| compound | symmetry | functional | volume [Å³/atom] |
|---|---|---|---|
| Cu2H | C2/m | GGA-PBE | 8.9 |